Simulation summary

Q: What does r2SCAN+rVV10 give for dicesium disulfide (Cs2S2) (space group Immm)?
A: The modulus of elasticity in shear is 3 GPa and the elastic modulus (E) is 7 GPa.